According to SevenNet-l3i5 (machine-learned potential), La3CrAl3Ge2 (P-62m) has a cell volume per atom of 22.4 Å³/atom.
At the DFT (r2SCAN) level, Cs4KCuBi2 (R-3m) shows a cell volume per atom of 46.0 Å³/atom.